Calculated properties

GaYN2 (P3m1, No. 156) | r2SCAN meta-GGA (remark: doubtful) | reciprocal of the direction-averaged inverse hole effective mass 1.650 m0
Zn4S3Se (P3m1, No. 156), (0001)-plane biaxial strain: -1% | DFT (PBE) | reciprocal of the direction-averaged inverse hole effective mass 0.396 m0 | elastic strain energy 2.047 meV per atom | average in-plane stress (tensile positive) -1.426 GPa
PbSiN2 (P3m1, No. 156), (0001)-plane biaxial strain: +0.5% | PBE+rVV10L | reciprocal of the direction-averaged inverse hole effective mass 0.443 m0
beta-tridymite SiO2, applied [0001]–[1-100] shear of +2.25% | DFT (PBE) (remark: doubtful) | reciprocal of the direction-averaged inverse hole effective mass 1.501 m0
Hf2N2O (P-3m1) | DFT (PBEsol) | reciprocal of the direction-averaged inverse hole effective mass 0.307 m0
wurtzite MgO | DFT (PBEsol) | reciprocal of the direction-averaged inverse hole effective mass 0.971 m0
Sn4S2TeSe (Pm, No. 6), (001)-plane biaxial strain: +2.4% | rVV10 | reciprocal of the direction-averaged inverse hole effective mass 1.005 m0 | elastic strain energy 6.170 meV per atom | average in-plane stress (tensile positive) 1.313 GPa
scheelite-type WPbO4 (I41/a, No. 88), at 6 GPa | r2SCAN meta-GGA | reciprocal of the direction-averaged inverse hole effective mass 1.279 m0